With HSE06, we obtain for a regular C-C bond with added NH near the interface of SiO2 on the polar faces of 4H-SiC (model 4) (d = 1.1 Å into 4H-SiC, interface 1: SiO2/Si-face 4H-SiC(0001)) (remark: one site in one model; the defect moves or rebonds away from this site; a lower structure may be missing; not checked against measurements) a dissociation energy into the defect plus a free NH radical (positive if bound), charge +2 conserved of 3.69 eV.
With rev-vdW-DF2//r2SCAN+rVV10, we obtain for bare Ru(10-10) following iodine adsorption, 2.2 × 10¹⁴ cm⁻² I added (0.92 nm² slab cell) (remark: r2SCAN+rVV10 missed its lab check on level shifts; r2SCAN+rVV10's magnetism here may be an artefact) an E_vac − E_F of 4.88 eV and a Φ(modified) − Φ(unmodified) of -0.13 eV.
Calculations on the formation of SiH2CH3* and H* from SiH3CH3* on the Co/Si-terminated CoSi(100) slab at an initial coverage of 13.7 Si* per nm² (slab cell with a surface area of 1.17 nm²) with RPBE//rev-vdW-DF2 (remark: the reactant is unbound in this method, so this means little) yield an activation energy from the adsorbed reactant of 0.75 eV.
Calculations on the reaction Ti(C6H6)2* → Ti(cyclo[CCHCHCHCHCH])(C6H6)* + H* on Si/Ti-terminated Ti5Si3(0001) with r2SCAN+rVV10//rev-vdW-DF2 (remark: this method puts whole depositions too far uphill; run without spin, with rev-vdW-DF2's change with spin added; the program warned about an electronic state) yield an energy of reaction with all species adsorbed separately of -2.72 eV.